Computed values

r2SCAN-D4/SMD//B3LYP-D4 run on aqueous oxidation of the Si-H bond of Si(OSiH₃)₂(SiH₃)-H (a cluster model of silicon's native oxide) by ClO⁻, extra explicit H2O: 3, etchant: 1 mol/L, reaction type: multistep oxidation (remark: this method missed its lab check; the change with temperature is unreliable; only the oxidant's O transfer was searched, and its Cl transfer may be much faster) finished: log10 of the Eyring rate constant per bond (s⁻¹) at 80 °C and 1 M etchant = 6.2
LC-ωPBE-D3(BJ)/SMD//B3LYP-D4 run on In-O bond breaking by acid hydrolysis (H₃O⁺, aqueous) in the In(OH)F(H₂O)-OIn(OH)₂(H₂O) cluster model of In₂O₃, 1 M etchant, +3 explicit H2O, hydrolytic cleavage (remark: this method missed its lab check; the change with temperature is unreliable; the metal has fewer neighbors than in many solids, so may react far more easily than its film; the metal may hold too few waters; ωB97M-V's barriers on metals are below measured ones; forms with a further bridge, which can be much lower, were left out) finished: log10 of the Eyring rate constant per bond (s⁻¹) at 80 °C and 1 M etchant = 7.0, log10 of the Eyring rate constant per bond (s⁻¹) at 160 °C and 1 M etchant = 8.0
ωB97M-V/C-PCM//B3LYP-D4 run on Ge-O bond breaking by acid hydrolysis (H₃O⁺, aqueous) in the Ge(OH)-OGeOH cluster model of GeO, extra explicit waters: 3, etchant: 1 M, mechanism: associative (remark: this method missed its lab check; the change with temperature is unreliable) finished: log10 of the Eyring rate constant per bond (s⁻¹) at 80 °C and 1 M etchant = 6.1, log10 of the Eyring rate constant per bond (s⁻¹) at 160 °C and 1 M etchant = 5.4
ωB97M-V/C-PCM//B3LYP-D4 run on Si–C bond cleavage in the low-k organosilicate cluster model Si(OSiH₃)(OH)₂–CH₃ by two HF molecules in aqueous solution, associative route in 1 M pre-associated etchant with 3 extra explicit solvent waters (remark: this method missed its lab check; the change with temperature is unreliable) finished: log10(k_Eyring/s⁻¹) per bond at 80 °C with 1 mol/L pre-associated etchant = -15.6
ωB97M-V/C-PCM//B3LYP-D4 run on aqueous Si(OSiH₃)F₂-OSiH₃ + H₃PO₄ reaction (Si–O cleavage, SiO₂ cluster model), 1 further explicit water, etchant at 1 mol/L, associative path (remark: this method missed its lab check; the change with temperature is unreliable) finished: log10 of the Eyring rate constant per bond (s⁻¹) at 80 °C and 1 M etchant = 2.7, log10 of the Eyring rate constant per bond (s⁻¹) at 160 °C and 1 M etchant = 2.7
LC-ωPBE-D3(BJ)/SMD//B3LYP-D4 run on aqueous oxidation of the Ge-Ge bond of Ge(OH)2-Ge on an edge of a ten-atom cage cut from germanium and capped with H, as on a (100) face (a cluster model of germanium) by HO2⁻, extra explicit H2O: 3, etchant: 1 mol/L, reaction type: multistep oxidation (remark: this method missed its lab check; the change with temperature is unreliable; ωB97M-V's barriers for Ge and SiGe are far above those from measured etch rates) finished: log10 of the Eyring rate constant per bond (s⁻¹) at 80 °C and 1 M etchant = -2.7
ωB97M-V/C-PCM//B3LYP-D4 run on aqueous cleavage of the Si-Si bond of SiH(OSiH3)2-SiH3 (a cluster model of silicon's native oxide) by acid hydrolysis with H3O⁺, adduct-free direct pathway, 1 M etchant, 3 added explicit waters (remark: this method missed its lab check; the change with temperature is unreliable; probably too high, as the hydronium must stay beside the bond) finished: log10 of the Eyring rate constant per bond (s⁻¹) at 80 °C and 1 M etchant = -13.8, log10 of the Eyring rate constant per bond (s⁻¹) at 160 °C and 1 M etchant = -10.8
DLPNO-CCSD(T)/CBS//B3LYP-D4 plus ωB97M-V/SMD solvation run on OH⁻ attack on Si(OH)₃-F in water leading to Si–F cleavage, 1 further explicit water, etchant at 1 mol/L, associative path (remark: this method missed its lab check; the change with temperature is unreliable; with so few waters the barrier may be far off) finished: log10 of the Eyring rate constant per bond (s⁻¹) at 80 °C and 1 M etchant = 5.5
ωB97M-V/C-PCM//B3LYP-D4 run on cleavage of the Si–O bond in the Ti silicate model cluster SiF₃-OTi(OH)₃ by aqueous HF in the presence of H₃O⁺, associative route in 1 M pre-associated etchant with 3 extra explicit solvent waters (remark: this method missed its lab check; the change with temperature is unreliable; the metal has fewer neighbors than in many solids, so may react far more easily than its film; the metal may hold too few waters; forms with a further bridge, which can be much lower, were left out) finished: log10(k_Eyring/s⁻¹) per bond at 80 °C with 1 mol/L pre-associated etchant = 7.3
ωB97M-V/C-PCM//B3LYP-D4 run on wet-etch step in which aqueous HF₂⁻ breaks the Si-H bond of the silicon model cluster Si(SiH₃)₃-H, without additional explicit water molecules, etchant 1 mol L⁻¹, associative route (remark: this method missed its lab check; the change with temperature is unreliable; with so few waters the barrier may be far off) finished: log10 of the Eyring rate constant per bond (s⁻¹) at 80 °C and 1 M etchant = 0.6
DLPNO-CCSD(T)/CBS//B3LYP-D4 plus ωB97M-V/SMD solvation run on aqueous Si(OH)₃-OSi(OH)₃ + HF reaction (Si–O cleavage, SiO₂ cluster model), 1 further explicit water, etchant at 1 mol/L, associative path (remark: this method missed its lab check; the change with temperature is unreliable) finished: log10 of the Eyring rate constant per bond (s⁻¹) at 80 °C and 1 M etchant = -0.1
LC-ωPBE-D3(BJ)/SMD//B3LYP-D4 run on the aqueous cleavage of the Si-O bond of Si(OSi(OH)3)2(OH)-OSi(OH)3 (a cluster model of SiO2) by water (helped by H3PO4), 3 further explicit waters, etchant at 1 mol/L, associative path (remark: this method missed its lab check; the change with temperature is unreliable) finished: log10 of the Eyring rate constant per bond (s⁻¹) at 80 °C and 1 M etchant = -0.8, log10 of the Eyring rate constant per bond (s⁻¹) at 160 °C and 1 M etchant = -0.7
PBE0-D3(BJ)/SMD//B3LYP-D4 run on oxidative attack of peracetic acid on the Ge–Si bond of Ge(OH)₃–SiH₃ (a cluster mimicking SiGe) in aqueous medium, extra explicit H2O: 3, etchant: 1 mol/L, reaction type: multistep oxidation (remark: this method missed its lab check; the change with temperature is unreliable; ωB97M-V's barriers for Ge and SiGe are far above those from measured etch rates) finished: log10 of the Eyring rate constant per bond (s⁻¹) at 80 °C and 1 M etchant = 2.3
PBE0-D3(BJ)/SMD//B3LYP-D4 run on wet-etch reaction in which aqueous HF₂⁻ breaks the Ge-Ge bond of germanium modeled as a GeH₂(GeH₃)-GeH₃ cluster, adduct-free direct pathway, 1 M etchant, 2 added explicit waters (remark: this method missed its lab check; the change with temperature is unreliable; a lower path may exist; ωB97M-V's barriers for Ge and SiGe are far above those from measured etch rates) finished: log10 of the Eyring rate constant per bond (s⁻¹) at 80 °C and 1 M etchant = -11.4
LC-ωPBE-D3(BJ)/SMD//B3LYP-D4 run on the aqueous cleavage of the Ti-N bond of Ti(OH)3-NHTi(OH)3 (a cluster model of the oxidised surface of a nitride of Ti) by H2PO4⁻, 3 further explicit waters, etchant at 1 mol/L, a path on which the metal first binds the new group (remark: this method missed its lab check; the change with temperature is unreliable; a lower path may exist; another path, with a much lower barrier, may be taken instead; the metal has fewer neighbors than in many solids, so may react far more easily than its film; the metal may hold too few waters; ωB97M-V's barriers on metals are below measured ones; forms with a further bridge, which can be much lower, were left out) finished: log10 of the Eyring rate constant per bond (s⁻¹) at 80 °C and 1 M etchant = 7.5, log10 of the Eyring rate constant per bond (s⁻¹) at 160 °C and 1 M etchant = 8.8
ωB97M-V/C-PCM//B3LYP-D4 run on aqueous-phase Si–Si bond scission in the SiH(OH)₂-SiH₃ cluster model of Si through acid hydrolysis by H₃O⁺, adduct-free direct pathway, 1 M etchant, 3 added explicit waters (remark: this method missed its lab check; the change with temperature is unreliable; probably too high, as the hydronium must stay beside the bond) finished: log10 of the Eyring rate constant per bond (s⁻¹) at 80 °C and 1 M etchant = -12.5, log10 of the Eyring rate constant per bond (s⁻¹) at 160 °C and 1 M etchant = -9.7
PBE0-D3(BJ)/SMD//B3LYP-D4 run on wet-chemical oxidation of the Ge-H bond in GeH(GeH₃)(OH)-H (cluster model for Ge) with an aqueous H₂O₂ solution, extra explicit H2O: 3, etchant: 1 mol/L, reaction type: multistep oxidation (remark: this method missed its lab check; the change with temperature is unreliable; ωB97M-V's barriers for Ge and SiGe are far above those from measured etch rates) finished: log10 of the Eyring rate constant per bond (s⁻¹) at 80 °C and 1 M etchant = -9.7
ωB97M-V/C-PCM//B3LYP-D4 run on the aqueous cleavage of the Sn-O bond of Sn(CH3)(OH)2-OSn(OH)2CH3 (a cluster model of a tin-oxo resist) by water, 3 further explicit waters, in pure water, hydrolysis (remark: this method missed its lab check; the change with temperature is unreliable; the metal has fewer neighbors than in many solids, so may react far more easily than its film; the metal may hold too few waters; ωB97M-V's barriers on metals are below measured ones; forms with a further bridge, which can be much lower, were left out) finished: lg(k/s⁻¹) per bond from Eyring theory in pure H2O at 80 °C = 9.5, lg(k/s⁻¹) per bond from Eyring theory in pure H2O at 160 °C = 10.1
ωB97M-V/C-PCM//B3LYP-D4 run on rupture of the Si–Si bond in SiHF₂-SiH₃ (a cluster representing silicon) by hydrolysis in aqueous medium with NH₃ as promoter, extra explicit waters: 3, etchant: 1 M, mechanism: associative (remark: this method missed its lab check; the change with temperature is unreliable) finished: log10 of the Eyring rate constant per bond (s⁻¹) at 80 °C and 1 M etchant = 5.3
DLPNO-CCSD(T)/CBS//B3LYP-D4 plus ωB97M-V/SMD solvation run on aqueous WO₂(OH)-OWO₂OH + HF reaction (W–O cleavage, WO₃ cluster model), extra explicit waters: 3, etchant: 1 M, path: new group binds to the metal first (remark: this method missed its lab check; the metal has fewer neighbors than in many solids, so may react far more easily than its film; the metal may hold too few waters; ωB97M-V's barriers on metals are below measured ones; forms with a further bridge, which can be much lower, were left out) finished: log10 of the Eyring rate constant per bond (s⁻¹) at 25 °C and 1 M etchant = 1.7
r2SCAN-D4/SMD//B3LYP-D4 run on aqueous-phase scission of the Si-C linkage by H₃PO₄ in the Si(OSiH₃)(OH)₂-CH₃ cluster representing a low-κ SiCOH dielectric, adduct-free direct pathway, 1 M etchant, 3 added explicit waters (remark: this method missed its lab check; the change with temperature is unreliable; a lower path may exist) finished: log10 of the Eyring rate constant per bond (s⁻¹) at 80 °C and 1 M etchant = -13.2, log10 of the Eyring rate constant per bond (s⁻¹) at 160 °C and 1 M etchant = -10.4
ωB97M-V/C-PCM//B3LYP-D4 run on aqueous cleavage of the Si-N bond of Si(OSi(OH)3)(OH)2-NHSiH3 (a cluster model of nitride with silica on it) by HO2⁻ (keeping its O-O bond), extra explicit waters: 3, etchant: 1 M, mechanism: associative (remark: this method missed its lab check; the change with temperature is unreliable; ωB97M-V's Si-N barriers are far below those from measured etch rates) finished: log10 of the Eyring rate constant per bond (s⁻¹) at 80 °C and 1 M etchant = 6.5
ωB97M-V/C-PCM//B3LYP-D4 run on the aqueous cleavage of the Ti-N bond of TiF3-NHTi(OH)3 (a cluster model of the oxidised surface of a nitride of Ti) by HO2⁻ (keeping its O-O bond), 3 further explicit waters, etchant at 1 mol/L, a path on which the metal first binds the new group (remark: this method missed its lab check; the change with temperature is unreliable; the metal has fewer neighbors than in many solids, so may react far more easily than its film; the metal may hold too few waters; ωB97M-V's barriers on metals are below measured ones; forms with a further bridge, which can be much lower, were left out) finished: log10 of the Eyring rate constant per bond (s⁻¹) at 80 °C and 1 M etchant = 7.3
ωB97M-V/C-PCM//B3LYP-D4 run on the aqueous cleavage of the Si-H bond of Si(OSiH3)(SiH3)2-H (a cluster model of silicon's native oxide) by water (helped by NH3), 3 further explicit waters, etchant at 1 mol/L, associative path (remark: this method missed its lab check; the change with temperature is unreliable) finished: log10 of the Eyring rate constant per bond (s⁻¹) at 80 °C and 1 M etchant = 0.4